Simulation summary

DFT-HSE06 predicts that the point defect Cr<sub>Ga</sub> in wurtzite GaN (P6<sub>3</sub>mc) (charge +1, spin 1, about C3v symmetry, nucleus: Ga with 4 N at 1.94 to 1.99 Å, 3.2 Å from the atom with the most spin, mean of 3 alike) (remark: the isotropic part lacks core polarization) has a ⁶⁹Ga A-tensor eigenvalue of least magnitude of 19.8 MHz, a ⁶⁹Ga principal hyperfine coupling constant (second largest in magnitude) of 19.8 MHz and a principal value of A(⁶⁹Ga) with the greatest magnitude of 24.3 MHz. DFT-HSE06 gives the N<sub>O</sub>-V<sub>Ga</sub> associate in β-Ga<sub>2</sub>O<sub>3</sub> (C2/m) (charge -1, spin 1/2, on the Ga site with 4 O at a mean 1.84 Å and the O site with 3 Ga at a mean 1.87 Å, about C1 symmetry, nucleus: Ga with 6 O at 1.89 to 2.14 Å, 4.28 Å from the atom with the most spin) (remark: this charge is never the stable one; the isotropic part lacks core polarization) a ⁶⁹Ga A-tensor eigenvalue of least magnitude of 6.24 MHz, a ⁶⁹Ga principal hyperfine coupling constant (second largest in magnitude) of 6.49 MHz and a principal value of A(⁶⁹Ga) with the greatest magnitude of 9.50 MHz.